First-principles data

With r2SCAN+SOC, we obtain for GaZn2CaSi (#119) (using the CaZn2AlSi cell parameters) a density of states within about 0.2 eV of the Fermi level of 0.178 states/eV per atom.

With HSE06 hybrid DFT, we obtain for W3Nb (#225) a density of states within about 0.2 eV of the Fermi level of 0.302 states/eV per atom and a mean Fermi velocity of 9.478 10⁵ m/s.

Calculations on InCu2 (#63) with vdW-DF3-opt1 yield a density of states within about 0.2 eV of the Fermi level of 0.277 states/eV per atom.

Calculations on Cu2AuIr (#160) (using the NiAuCu2 cell parameters) with r2SCAN meta-GGA yield a density of states within about 0.2 eV of the Fermi level of 0.579 states/eV per atom and a mean Fermi velocity of 4.586 10⁵ m/s.

With DFT (PBEsol), we obtain for Zr6NiIn2 (P-62m) a density of states within about 0.2 eV of the Fermi level of 1.277 states/eV per atom, a shear modulus (Hill average) of 45.08 GPa, a Young's modulus (Hill average) of 118.9 GPa, an elastic constant C11 of 174.2 GPa, an elastic constant C12 of 79.51 GPa and an elastic constant C13 of 79.20 GPa.

With HLE17, we obtain for Ca3PdAl3Ge2 (P-62m) (remark: doubtful) a density of states within about 0.2 eV of the Fermi level of 0.416 states/eV per atom.

Calculations on Mo8W (#139) (+1.2% biaxial strain parallel to (100)) with HSE06 hybrid DFT yield a density of states within about 0.2 eV of the Fermi level of 0.424 states/eV per atom, an energy relative to the unstrained cell of 8.247 meV/atom and a mean in-plane stress, positive in tension of 7.085 GPa.

With vdW-DF3-opt2, we obtain for Ti2TaVGe2 (P-4m2) a density of states within about 0.2 eV of the Fermi level of 0.575 states/eV per atom.

Calculations on PtTiZr2 (#123) with DFT (PBEsol) yield a density of states within about 0.2 eV of the Fermi level of 0.951 states/eV per atom, a mean Fermi velocity of 3.292 10⁵ m/s, a shear modulus (Hill average) of 53.62 GPa, a Young's modulus (Hill average) of 142.8 GPa, an elastic constant C11 of 201.0 GPa and an elastic constant C12 of 126.8 GPa.

With vdW-DF2, we obtain for Ti2Ni2Si (Immm) a density of states within about 0.2 eV of the Fermi level of 1.021 states/eV per atom.

With DFT (PBEsol), we obtain for SnGaTi4N2 (#187) a density of states within about 0.2 eV of the Fermi level of 0.546 states/eV per atom, a shear modulus (Hill average) of 98.46 GPa, a Young's modulus (Hill average) of 246.6 GPa, an elastic constant C11 of 280.4 GPa, an elastic constant C12 of 103.1 GPa and an elastic constant C13 of 108.9 GPa.

Calculations on NiTiP (#187) with DFT (PBEsol) yield a density of states within about 0.2 eV of the Fermi level of 0.723 states/eV per atom, a mean Fermi velocity of 3.124 10⁵ m/s, a shear modulus (Hill average) of 89.69 GPa, a Young's modulus (Hill average) of 231.6 GPa, an elastic constant C11 of 367.4 GPa and an elastic constant C12 of 194.9 GPa.